Simulation summary

DFT-PBEsol predicts that Sb3AsNb4O16 [No. 1] has a static k value of 46.8.

DFT-PBEsol predicts that Sr2GeO4 [No. 139] has a static k value of 16.9.